DFT results

Task: estimate the r2SCAN+U shifted to the HSE06 gap result for KCa2CeBr8 (space group P2/m).
Answer: static refractive index n(0) 1.65, ε_inf 2.71, n at 589 nm 1.66, long-wavelength refractive-index anisotropy 0.025, birefringence (λ = 589 nm) 0.027 and reciprocal dispersive power 50

Q: What does DFT (r2SCAN) give for HfAuZn2 (space group Cmcm)?
A: The Au NQCC (absolute value) is 331 MHz and the frequency of the uppermost Au NQR line is 167 MHz.

Q: What does r2SCAN with HSE06 band edges give for interstitial O in corundum-type In2O3 (space group R-3c)?
A: The configuration-coordinate crossing-point barrier for electron capture by the +1 charge state is 0.17 eV.

Task: estimate the r2SCAN+rVV10 result for RbAgHgCl5 (space group No. 15).
Answer: electric field gradient asymmetry η at the silver nucleus 0.49